Calculated properties

formula	symmetry	system	method	remark	volume [Å³/atom]
PtNi7	P-6m2	+1.2% biaxial strain in the (0001) plane	PBEsol	-	11
Zr2PdCu	P4/mmm	+2% uniaxial strain along [110]	BEEF-vdW	-	18
rhombohedral NaBrF2	#166	-1.2% isotropic strain within the (0001) plane	PBEsol	-	18
tetragonal cadmium arsenide CdAs2	#98	-	HSE06	-	25
orthorhombic intermetallic WNi3	#59	-	r²SCAN	-	12
triclinic strontium molybdenum tungsten sulfide SrMoW5S8	#1	under 15 GPa	PET-MAD-S 1.6 (machine-learned potential)	-	17
hexagonal Hg3S2Se	#186	-	MS0	-	27
orthorhombic Ni2Pt3GeSi4	#38	-	SevenNet-0 (machine-learned potential)	doubtful: it relaxed to a cell whose proportions differ from the given one's by over 8%	15
orthorhombic intermetallic Ni2Cu7	#71	-	r²SCAN	-	11
cubic intermetallic LiMgPtBi	#216	-	BLYP	-	20
hexagonal V3Hf3GeSi2	#189	-	PBEsol	-	16
tetragonal zirconium cobalt nickel silicide Zr2Co3NiSi4	#115	-	PET-OMat-S (machine-learned potential)	-	14
rhombohedral intermetallic TaNb2W4Cr	#166	-	PBEsol	-	16
trigonal Zn5MgSe2Te4	#156	ε_[1-100] = +2.25%, uniaxial	r²SCAN	-	28
cubic intermetallic PtAg	#221	-	EAM (force field)	-	16
rhombohedral barium magnesium tin oxide BaMgSn2O6	#146	-	MS1	-	13